r2SCAN on HSE06 geometries run on alpha-Al2O3 in R-3c, Cl on O's site next to interstitial O, charge 0, spin 1/2, about C1 symmetry, nucleus: Al with 4 O at 1.77 to 1.85 Å and 1 Cl at 2.28 Å, 2.93 Å from the atom with the most spin (remark: this charge is never the stable one; the isotropic part lacks core polarization) finished: ²⁷Al Fermi contact coupling A_iso = -15.8 MHz, b(²⁷Al) = (A_∥ − A_iso)/2 = 0.83 MHz